With HSE06-D3(BJ)//r2SCAN+rVV10 with a CCSD(T) cluster correction, we obtain for the etch step (*O)3SiF + HF(g) → (*O)2SiF2 + *OH (HF breaking the Si-O back bond, with a neighbouring group of the surface as the proton's relay) on α-quartz SiO$_2$(10$\bar{1}$0) with 7.6 × 10¹⁴ vicinal silanols cm⁻² (1.31 nm² supercell) (remark: not checked against measurements) a reactant adsorption energy (negative if bound) of -0.63 eV and an energy change on forming the product from the separated reactants of -0.31 eV.